Simulation summary

We ran DD-PBE0 on HSE06 geometries on a defect pair of a fluorine substitutional on oxygen and an yttrium substitutional on zirconium (F_O–Y_Zr) in monoclinic zirconium dioxide (charge -1, spin 1/2, on the O site with 3 Zr at a mean 2.09 Å, about C1 symmetry, nucleus: Zr with 7 O at 2.08 to 2.26 Å, 3.24 Å from the atom with the most spin) (remark: hardly checked against measurements for such a metal; much of the isotropic part may be the PAW potential's error; the isotropic part is numerically unsure by about 3 MHz; the orbital term is left out, and may be large; the isotropic part lacks core polarization) and found that its ⁹¹Zr Fermi contact term A_iso is 30.1 MHz.
When La on Hf's site next to a vacancy of O in HfZrO4 (space group Pc) (polar orthorhombic phase, Hf and Zr in alternate (001) planes, charge 0, spin 1/2, on the O site with 2 Hf and 1 Zr at a mean 2.11 Å, about C1 symmetry, nucleus: Zr with 6 O at 2.04 to 2.23 Å, with the most spin) is calculated with DD-PBE0 on HSE06 geometries (remark: the isotropic part is numerically unsure by about 3 MHz; the isotropic part lacks core polarization), the ⁹¹Zr Fermi contact term A_iso is -90.5 MHz.